r2SCAN run on amorphous In-Ga-Zn oxide (In:Ga:Zn = 5:1:6), O atom (bonded to 2 In and 1 Zn; to 3 In and 1 Zn without the defect; 2.94 Å from the defect) at an O vacancy holding one H (charge +1; as H on metal; the missing O was bonded to 1 In and 2 Zn; nearest metals Zn at 1.9 Å, Zn at 2.0 Å, In at 2.3 Å, Zn at 2.8 Å and Zn at 3.1 Å) (remark: not checked against measurements; a learned potential made the glass; includes a lasting rearrangement of the glass; without the cell's charged background, about 0.2 eV higher per unit of positive charge; with the core hole its sign may differ) finished: O 1s binding energy shift without final-state effects, relative to the O average in the defect-free film = -0.13 eV, initial-state ΔBE(O 1s) vs. the same atom without the defect = -0.21 eV
r2SCAN+rVV10 run on lithium and silicon co-doped zinc blende GaN, 8.33 at.% Li and 16.7 at.% Si on the cation sublattice, stress-free, one quasi-random Ga36Si8Li4N48 cell (remark: not checked against measurements) finished: energy relative to the wurtzite-type (B4) structure = 53.7 meV per formula unit